{"compound": "clean α-Al2O3(0001)", "system": "C atom (bonded to O and 2 C) of intact adsorbed hexafluoroacetylacetone (enol), at a coverage of 0.73/nm²", "method": "r2SCAN on r2SCAN+rVV10 geometries", "remark": "at best metastable, as a reacted form is lower; a bond of the surface opens", "ground-state QTAIM charge of C [e]": 0.48, "Bader charge of C with the core hole (hole charge included) [e]": -0.51, "adsorbate Bader electron gain in the core-hole state (overstates charge transfer)": 0.23}
{"compound": "4H-SiC(0001) with H on all other sites", "system": "reaction CH3* → CH3(g) (desorption of a radical) at a surface Si atom, H adsorbed on a neighbouring Si atom, 0.98 nm² slab cell", "method": "ωB97M-V//r2SCAN+rVV10", "remark": "not checked against measurements", "desorption energy (E_des) [eV]": 4.22}
{"compound": "a-Si3N4 with 4.3 NH2/nm² and 4.3 NH/nm²", "system": "reaction N-H* + BCl3 → N-BCl2* + HCl, lateral cell area: 1.16 nm²", "method": "ωB97M-V//r2SCAN+rVV10 with a CCSD(T) cluster correction", "remark": "not checked against measurements; its edge-sharing tetrahedra may be unusually reactive; one patch of a glass that a learned potential made; the adsorbed by-product has given its proton to another atom; the slab has a lower form", "energy of the adsorbed products relative to the separated reactants [eV]": -1.38, "E_des of the gaseous product [eV]": 0.71}
{"compound": "gaseous SnHEt2⁻", "system": "singlet, anion of: diethylhydridotin", "method": "ωB97X-D3(BJ)", "zero-point energy [eV]": 3.651}
{"compound": "gas-phase dissociation ZnMe(iPr) → Zn(iPr) + CH3", "method": "r2SCAN-D4//ωB97X-D3(BJ)", "remark": "not checked against measurements", "bond cleavage energy at 0 K [eV]": 2.77}
{"compound": "Zr", "space_group": "P6_3/mmc", "system": "silver hopping between interstitial positions", "method": "PBEsol on r2SCAN geometries", "remark": "not checked against measurements; activation energies built on it missed their lab check", "activation energy for migration in the [001] direction [eV]": 0.25, "activation energy for migration in three dimensions [eV]": 0.26}
{"compound": "gaseous BMeF", "system": "name: fluoro(methyl)boron", "method": "ωB97M-V without VV10//ωB97X-D3(BJ)", "remark": "not checked against measurements", "mean static electronic polarizability ⟨α⟩ [Å3]": 4.97}
{"compound": "amorphous form of InGaZnO4", "system": "O atom (bonded to 1 Ga and 3 Zn; 3.43 Å from the defect) at interstitial H (charge -1; as H on metal; nearest metals Zn at 1.7 Å, In at 1.9 Å, Zn at 2.6 Å, Zn at 3.4 Å and Ga at 3.4 Å)", "method": "DFT (r2SCAN)", "remark": "such values missed their lab check; a learned potential made the glass; usually not the lowest form at this charge", "¹⁷O quadrupole coupling constant (C_Q) [MHz]": -2.03, "EFG asymmetry parameter η": 0.13}